Simulation summary

Within DFT-r2SCAN, the (001) surface of BaMn2Ge2 in I4/mmm is found to have a workfunction of 1.6 eV.
Within the RPA on the volume (on r²SCAN's orbitals), Th3AsN3 in R-3 is found to have a RPA equilibrium volume of 21.71 Å³/atom.
BaGe2 in Pnma (temperature: 900, doping: 20) was studied in DFT-r2SCAN, where its transport effective mass of electrons for n = 10²⁰ cm⁻³ at 900 K equals 1.06 m0, its n-type Fermi surface complexity factor N_v*K* at 10²⁰ cm⁻³ and 900 K equals 2.6, its power factor S²σ at optimal electron doping at 900 K for a relaxation time of 10 fs equals 52.7 μW/(cm K²), its n-type PF_max (best axis, 900 K, τ = 10 fs) equals 79.3 μW/(cm K²), its n-type power factor anisotropy at 900 K (best-axis peak over worst-axis value at the same doping) equals 3.0 and its inertial (conductivity) effective mass at 900 K with 10²⁰ holes/cm³ equals 1.39 m0.
Ga2Ag2Te3S in C2 was studied in HSE06+D3, where its E_form equals -0.4 eV per atom.
The (001) surface of V2Cr2C3 in C2/m was studied in DFT-r2SCAN, where its workfunction equals 4.2 eV.
Within r²SCAN+rVV10, GdCuBr in P-3m1 is found to have a mean atomic volume of 25 Å³/atom.
Within r²SCAN+rVV10, calcium dihydroxide-II is found to have a calculated VBM–CBM gap of 5.2 eV.
PmTl3Se3 in P21/m was studied in r²SCAN+rVV10 (remark: 4f moments left out), where its net magnetic moment μ equals 0.0 μB/atom.